DFT results

Crystal, System, Method, Result
the gas-phase reaction Ru(C2H5)Cp(CO)2 + Si(NH2)4 → Ru(NHSi(NH2)3)Cp(CO)2 + C2H6, second reactant: a molecular model of an amino group; surface modeled: silicon nitride, ωB97X-D3(BJ), R_Ru–C (reacting bond in reactant 1) 2.13 Å; Mayer's bond order for the reacting ruthenium-carbon bond in the first-listed reactant 0.91; net charge on the Ru atom in reactant 1 by Hirshfeld partitioning 0.33 e; reacting H-N bond distance in reactant 2 1.01 Å; MBO(H–N) for the reacting bond in the second reactant 0.95
gaseous RuMeF3⁻, "quartet, anion of: trifluoro(methyl)ruthenium", ωB97X-D3(BJ), ruthenium–carbon distance 2.069 Å; shortest distance from the central ruthenium atom to a ligand fluorine atom 1.905 Å; longest center-to-ligand Ru–F distance 1.971 Å; C-Ru-F bond angle (min.) 89 degrees; widest angle at ruthenium between Ru–C and Ru–F bonds 165 degrees; smallest F–Ru–F bond angle 92 degrees
the transition state of the gas-phase reaction Ru(EtCp)(dmpd) + C6H5OH → Ru(OC6H5)(EtCp) + Hdmpd, "singlet path; second reactant: a molecular model of a phenolic hydroxyl; surface modeled: an oxidised carbon mask, or a resist; Hdmpd: 2,4-dimethyl-1,3-pentadiene, dmpd: 2,4-dimethylpentadienyl", ωB97X-D3(BJ), bond-breaking Ru···C distance 2.12 Å; Mayer bond order of the breaking Ru–C bond 1.93; bond-breaking H···O distance 1.19 Å; Mayer bond order of the breaking H–O bond 0.44; length of the forming Ru–O bond 2.12 Å; MBO(Ru···O) for the bond being formed 0.28
transition state of the gas-phase protolysis Ru(EtCp)2 + HCl → Ru(EtCp)Cl + EtCpH, singlet path; EtCpH: 1-ethylcyclopentadiene, ωB97X-D3(BJ), bond-breaking Ru···C distance 2.17 Å; Mayer bond order of the breaking Ru–C bond 2.07; bond-breaking H···Cl distance 2.12 Å; Mayer bond order of the breaking H–Cl bond 0.17; length of the forming Ru–Cl bond 3.29 Å; MBO(Ru···Cl) for the bond being formed 0.21
gas-phase reaction Ru(cyclo[CHCHCHCHN])(EtCp) + Si(OH)(NH2)3 → Ru(cyclo[CHCHCHCHN])(OSi(NH2)3) + EtCpH, second reactant: a molecular model of a silanol on nitride; surface modeled: silicon nitride; EtCpH: 1-ethylcyclopentadiene, ωB97X-D3(BJ), R_Ru–C (reacting bond in reactant 1) 2.16 Å; Mayer's bond order for the reacting ruthenium-carbon bond in the first-listed reactant 2.51; net charge on the Ru atom in reactant 1 by Hirshfeld partitioning 0.31 e; reacting H-O bond distance in reactant 2 0.96 Å; MBO(H–O) for the reacting bond in the second reactant 0.94
the transition state of the gas-phase reaction Ru(C2H5)Cp(CO)2 + B(OH)(OSiH3)2 → Ru(OB(OSiH3)2)Cp(CO)2 + C2H6, "singlet path, step 1 of 2; second reactant: a molecular model of boron's hydroxyl; surface modeled: silica", ωB97X-D3(BJ), scissile Ru–C bond distance 2.38 Å; bond order (Mayer) of the Ru–C bond broken on going from reactants to products 0.50; scissile H–O bond distance 1.58 Å; bond order (Mayer) of the H–O bond broken on going from reactants to products 0.16; r_Ru–O (bond formed during the reaction) 3.00 Å; Mayer bond order (MBO) of the Ru–O bond created during the reaction 0.02
reactant complex of the gas-phase reaction Ru(EtCp)(dmpd) + Si(OH)4 → Ru(OSi(OH)3)(EtCp) + Hdmpd, "singlet; second reactant: a molecular model of a silanol, in a model with no Si-H; surface modeled: silica; Hdmpd: 2,4-dimethyl-1,3-pentadiene, dmpd: 2,4-dimethylpentadienyl", ωB97X-D3(BJ), scissile Ru–C bond distance 2.14 Å; bond order (Mayer) of the Ru–C bond broken on going from reactants to products 2.98; scissile H–O bond distance 0.98 Å; bond order (Mayer) of the H–O bond broken on going from reactants to products 0.85; r_Ru–O (bond formed during the reaction) 3.55 Å; Mayer bond order (MBO) of the Ru–O bond created during the reaction 0.00
gaseous Ru(CO)⁻, "doublet, anion of: carbonylruthenium", ωB97X-D3(BJ), ruthenium–carbon distance 1.744 Å
transition state of the gas-phase reaction Ru(C2H5)Cp(CO)2 + cyclo[CH2SiH2CH2SiH2] → Ru(CH2SiH2CH2SiH2CH2CH3)Cp(CO)2, "singlet path, step 2 of 2; second reactant: a molecular model of a carbosilane ring of two Si; surface modeled: a low-k organosilicate", ωB97X-D3(BJ), scissile Ru–C bond distance 2.62 Å; bond order (Mayer) of the Ru–C bond broken on going from reactants to products 0.14; scissile Si–C bond distance 3.54 Å; bond order (Mayer) of the Si–C bond broken on going from reactants to products 0.00; r_Ru–C (bond formed during the reaction) 2.16 Å; Mayer bond order (MBO) of the Ru–C bond created during the reaction 0.76
the gas-phase reaction Ru(C2H5)Cp(CO)2 + cyclo[CH2SiH2CH2SiH2] → Ru(CH2SiH2CH2SiH2CH2CH3)Cp(CO)2, second reactant: a molecular model of a carbosilane ring of two Si; surface modeled: a low-k organosilicate, ωB97X-D3(BJ), interatomic distance of the former Ru–C bond in the product 5.91 Å; Mayer bond order between the formerly bonded Ru and C atoms in the product 0.00; Ru-C distance in the product (new bond) 2.14 Å; Mayer bond index for the Ru-C bond formed in the product 0.86; Si-C distance in the product (new bond) 1.87 Å; Mayer bond index for the Si-C bond formed in the product 1.06
transition state of the gas-phase reaction RuCp2 + SiCl(OSiH3)3 → RuCpCl + Si(OSiH3)3(cyclo[CHCHCHCHCH]), singlet path; second reactant: a molecular model of a chloride; surface modeled: silica, ωB97X-D3(BJ), bond-breaking Ru···C distance 2.17 Å; Mayer bond order of the breaking Ru–C bond 2.04; bond-breaking Si···Cl distance 2.84 Å; Mayer bond order of the breaking Si–Cl bond 0.29; length of the forming Ru–Cl bond 3.14 Å; MBO(Ru···Cl) for the bond being formed 0.18
gas-phase silylation Ru(C2H5)Cp(CO)2 + SiHCl3 → Ru(SiCl3)Cp(CO)2 + C2H6, -, ωB97X-D3(BJ), R_Ru–C (reacting bond in reactant 1) 2.13 Å; Mayer's bond order for the reacting ruthenium-carbon bond in the first-listed reactant 0.91; net charge on the Ru atom in reactant 1 by Hirshfeld partitioning 0.33 e; reacting H-Si bond distance in reactant 2 1.47 Å; MBO(H–Si) for the reacting bond in the second reactant 0.94
transition state of the gas-phase silylation Ru(MeCp)2 + SiH4 → Ru(MeCp)(SiH3) + MeCpH, "singlet path, step 1 of 2; MeCpH: 1-methylcyclopentadiene", ωB97X-D3(BJ), scissile Ru–C bond distance 2.11 Å; bond order (Mayer) of the Ru–C bond broken on going from reactants to products 2.67; scissile H–Si bond distance 1.52 Å; bond order (Mayer) of the H–Si bond broken on going from reactants to products 0.75; r_Ru–Si (bond formed during the reaction) 2.87 Å; Mayer bond order (MBO) of the Ru–Si bond created during the reaction 0.25
gas-phase reaction Ru(EtCp)(dmpd) + Si(OH)(NH2)3 → Ru(OSi(NH2)3)(dmpd) + EtCpH, "second reactant: a molecular model of a silanol on nitride; surface modeled: silicon nitride; EtCpH: 1-ethylcyclopentadiene, dmpd: 2,4-dimethylpentadienyl", ωB97X-D3(BJ), R_Ru–C (reacting bond in reactant 1) 2.18 Å; Mayer's bond order for the reacting ruthenium-carbon bond in the first-listed reactant 2.23; net charge on the Ru atom in reactant 1 by Hirshfeld partitioning 0.34 e; reacting H-O bond distance in reactant 2 0.96 Å; MBO(H–O) for the reacting bond in the second reactant 0.94
gas-phase ligand exchange Ru(C2H5)Cp(CO)2 + SiH3N(CH3)2 → Ru(N(CH3)2)Cp(CO)2 + SiH3CH2CH3, -, ωB97X-D3(BJ), "R_Ru–C (reacting bond in reactant 1) 2.13 Å; Mayer's bond order for the reacting ruthenium-carbon bond in the first-listed reactant 0.91; net charge on the Ru atom in reactant 1 by Hirshfeld partitioning 0.33 e; reacting Si-N bond distance in reactant 2 1.72 Å; MBO(Si–N) for the reacting bond in the second reactant 1.11; q(Si) (Hirshfeld, second reactant) 0.34 e"
gas-phase reaction RuCp2 + Si(CH3)(OSiH3)3 → Ru(CH3)Cp + Si(OSiH3)3(cyclo[CHCHCHCHCH]), second reactant: a molecular model of a methyl; surface modeled: a low-k organosilicate, ωB97X-D3(BJ), R_Ru–C (reacting bond in reactant 1) 2.17 Å; Mayer's bond order for the reacting ruthenium-carbon bond in the first-listed reactant 2.44; net charge on the Ru atom in reactant 1 by Hirshfeld partitioning 0.30 e; reacting Si-C bond distance in reactant 2 1.84 Å; MBO(Si–C) for the reacting bond in the second reactant 1.22; Hirshfeld charge q(Si) at the reaction centre of the second reactant 0.57 e